DFT results

## Ba₂FeTaO₆ (barium iron tantalate) (P4/mmm)
LDA results
remark: not the ground state; doubtful: it includes the strain energy of another functional's geometry
formation energy from the elements: -3.1 eV per atom

## MgGeF6 (P-31c)
HSE06 results
remark: doubtful: it includes the strain energy of another functional's geometry
formation energy from the elements: -3.0 eV per atom

## GaIn₅P₃Sb₃ (P3m1)
optPBE-vdW results
formation energy from the elements: -0.1 eV per atom

## Pd₂S₃ (R3̄m)
LDA results
formation energy from the elements: -0.4 eV per atom

## InHgPS (R3m)
PBEsol results
formation energy from the elements: -0.2 eV per atom

## Cu₂Ni₃Pt (P3̄m1)
HSE06 results
remark: doubtful
formation energy from the elements: -0.2 eV per atom

## PdSe6Br2 (P-1)
LDA results
remark: doubtful: it includes the strain energy of another functional's geometry
formation energy from the elements: -0.2 eV per atom

## SrSiF₆ (strontium hexafluorosilicate) (R3̄)
HSE06 results
formation energy from the elements: -3.7 eV per atom

## HfCd₃Se₂Br₆ (P2₁/c)
PET-OMat-S (machine-learned potential) results
formation energy from the elements: -1.1 eV per atom

## FeTe (P63/mmc)
PBEsol results
formation energy from the elements: 0.0 eV per atom

## Al₃Co₄Si (R3)
MS-B86bl results
remark: doubtful: it includes the strain energy of another functional's geometry
formation energy from the elements: -0.5 eV per atom

## Bi₄As₃Se (Pm)
PBEsol+D3(BJ) results
remark: doubtful: it includes the strain energy of another functional's geometry
formation energy from the elements: -0.1 eV per atom